Simulation summary

Calculations on the reaction Rh(EtCp)(cod)(g) + 39/2 H2(g) → Rh(s) + 15 CH4(g) (cod: 1,5-cyclooctadiene) with ωB97M(2) with measured sublimation enthalpies (remark: the same calculation in ωB97M-V missed its lab check) yield a reaction enthalpy at 298 K of -13.46 eV.
With ωB97M-V with measured sublimation enthalpies and rev-vdW-DF2's formation energy of the solid, we obtain for the reaction Rh(CH2CHCH2)3(g) + Al(C2H5)3(g) → RhAl(s) + 5/2 CH3CHCH2(g) + 15/4 C2H4(g) (remark: this method missed its lab check) a reaction enthalpy at 298 K of -1.82 eV.
With CCSD(T) with measured sublimation enthalpies, we obtain for molybdenum deposition via Mo(CO)6(g) + 3 O2(g) → Mo(s) + 6 CO2(g) a reaction enthalpy at 298 K of -14.86 eV.
With ωB97M-V with measured sublimation enthalpies, we obtain for the reaction 4 AlH3(N(CH3)3)(g) + RuOF4(g) → Ru(s) + 4 AlF(g) + 4 N(CH3)3(g) + 5 H2(g) + H2O(g) (remark: this method missed its lab check) a reaction enthalpy at 298 K of -6.02 eV.
With ωB97M-V with measured sublimation enthalpies, we obtain for the reaction Ir(MeCp)(cod)(g) + 14 HCOOH(g) → Ir(s) + 28 CO(g) + 47/2 H2(g) (cod: 1,5-cyclooctadiene) (remark: this method missed its lab check) a reaction enthalpy at 298 K of 22.46 eV.
With ωB97M-V with measured sublimation enthalpies and rev-vdW-DF2's formation energy of the solid, we obtain for the reaction Ti(CH3CH(CH3)O)4(g) + 5 AlH3(N(CH3)3)(g) → TiAl(s) + 4 AlH2(CH3CH(CH3)O)(g) + 5 N(CH3)3(g) + 7/2 H2(g) (remark: this method missed its lab check) a reaction enthalpy at 298 K of 3.27 eV.
With ωB97M(2) with measured sublimation enthalpies and rev-vdW-DF2's formation energy of the solid, we obtain for the reaction Ta(CH3O)5(g) + 4 SiH3Cl(g) → TaSi2(s) + 2 SiCl2(g) + 5 CO(g) + 27/2 H2(g) (remark: the same calculation in ωB97M-V missed its lab check) a reaction enthalpy at 298 K of 10.10 eV.
With ωB97M(2) with measured sublimation enthalpies and rev-vdW-DF2's formation energy of the solid, we obtain for the reaction Ru(EtCp)2(g) + 1/2 [Al(N(CH3)2)3]2(g) → RuAl(s) + 47/20 cyclo[C(CHCH3)CHCHCHCH](g) + 11/20 CH3NCH2(g) + 49/20 HCN(g) + 6 H2(g) (remark: the same calculation in ωB97M-V missed its lab check) a reaction enthalpy at 298 K of 9.32 eV.
With ωB97M(2) with measured sublimation enthalpies, we obtain for the reaction 1/2 [Cu(iPr-amd)]2(g) → Cu(s) + 4/3 CH3CCH(g) + C2H2(g) + 2 HCN(g) + 23/6 H2(g) (iPr-amd: N,N'-diisopropylacetamidinate) (remark: the same calculation in ωB97M-V missed its lab check) a reaction enthalpy at 298 K of 8.90 eV.
With ωB97M-V with measured sublimation enthalpies and rev-vdW-DF2's formation energy of the solid, we obtain for the reaction 6 Al(N(CH3)2)3(g) + 1/2 [ScI3]2(g) → Al3Sc(s) + 3 AlI(g) + 18 CH3NCH2(g) + 9 H2(g) (remark: this method missed its lab check) a reaction enthalpy at 298 K of 29.65 eV.
With ωB97M-V with measured sublimation enthalpies and rev-vdW-DF2's formation energy of the solid, we obtain for the reaction 2 RuH2(PF3)4(g) + 6 SiH3Cl(g) → Ru2Si3(s) + 8 PF3(g) + 3 SiCl2(g) + 11 H2(g) (remark: this method missed its lab check) a reaction enthalpy at 298 K of 4.49 eV.
With ωB97M(2) with measured sublimation enthalpies and rev-vdW-DF2's formation energy of the solid, we obtain for the reaction Ni(tmeda)Cl2(g) + 5/6 Si3H8(g) → NiSi2(s) + tmeda(g) + 1/2 SiCl4(g) + 10/3 H2(g) (tmeda: tetramethylethylenediamine) (remark: the same calculation in ωB97M-V missed its lab check) a reaction enthalpy at 298 K of -1.82 eV.
With ωB97M(2) with measured sublimation enthalpies and rev-vdW-DF2's formation energy of the solid, we obtain for the reaction TiCl4(gas) + 4 SiH2I2(gas) ⟶ TiSi2(solid) + 2 SiI2(gas) + 4 HCl(gas) + 4 HI(gas) (remark: the same calculation in ωB97M-V missed its lab check) a reaction enthalpy at 298 K of 7.56 eV.
With CCSD(T) with measured sublimation enthalpies and rev-vdW-DF2's formation energy of the solid, we obtain for the reaction 3 Rh(CH2CHCH2)(CO)2(g) + 4 SiH4(g) → Rh3Si4(s) + 3 CH3CHCH2(g) + 6 CO(g) + 13/2 H2(g) a reaction enthalpy at 298 K of -6.19 eV.
With CCSD(T) with measured sublimation enthalpies and rev-vdW-DF2's formation energy of the solid, we obtain for the reaction NbF5(g) + 2 SiCl4(g) + 13/2 H2(g) → NbSi2(s) + 8 HCl(g) + 5 HF(g) a reaction enthalpy at 298 K of 7.72 eV.
Calculations on the reaction MoO2Br2(g) + 5/2 Si2H6(g) → MoSi2(s) + SiBr2(g) + 2 SiO(g) + 15/2 H2(g) with CCSD(T) with measured sublimation enthalpies and rev-vdW-DF2's formation energy of the solid yield a reaction enthalpy at 298 K of -0.39 eV.
With ωB97M-V with measured sublimation enthalpies and rev-vdW-DF2's formation energy of the solid, we obtain for the reaction RuCp2(g) + 1/3 Si3H8(g) → RuSi(s) + 2 CpH(g) + 1/3 H2(g) (remark: this method missed its lab check) a reaction enthalpy at 298 K of -1.34 eV.
With ωB97M-V with measured sublimation enthalpies and rev-vdW-DF2's formation energy of the solid, we obtain for the reaction Ti(CH3CH(CH3)O)4(g) + 3 Al(CH3CH(CH2)CH3)3(g) → Al3Ti(s) + 9 CH3C(CH2)CH3(g) + 4 CH3C(CH3)O(g) + 13/2 H2(g) (remark: this method missed its lab check) a reaction enthalpy at 298 K of 10.70 eV.
With ωB97M-V with measured sublimation enthalpies and rev-vdW-DF2's formation energy of the solid, we obtain for the reaction Pt(CH3)2(CO)2(g) + 1/2 Si2H6(g) → PtSi(s) + 2 CO(g) + 3/2 H2(g) + 2 CH3(g) (remark: this method missed its lab check) a reaction enthalpy at 298 K of 1.26 eV.
Calculations on the reaction Co(CH2CHCH2)(CO)3(g) + 4 SiH2I2(g) → CoSi2(s) + 2 SiI4(g) + CH3CHCH2(g) + 3 CO(g) + 7/2 H2(g) with ωB97M-V with measured sublimation enthalpies and rev-vdW-DF2's formation energy of the solid (remark: this method missed its lab check) yield a reaction enthalpy at 298 K of -2.03 eV.
Calculations on the reaction 2 Ni(CH2CHCH2)Cp(g) + 4 SiHCl3(g) → Ni2Si(s) + 3 SiCl4(g) + 2 CpH(g) + 2 CH3CHCH2(g) with CCSD(T) with measured sublimation enthalpies and rev-vdW-DF2's formation energy of the solid yield a reaction enthalpy at 298 K of -2.73 eV.
Calculations on the reaction Co(EtCp)2(g) + Al(CH3)3(g) → CoAl(s) + 31/14 cyclo[C(CHCH3)CHCHCHCH](g) + 23/14 H2(g) + 3/2 CH4(g) with ωB97M(2) with measured sublimation enthalpies and rev-vdW-DF2's formation energy of the solid (remark: the same calculation in ωB97M-V missed its lab check) yield a reaction enthalpy at 298 K of 2.06 eV.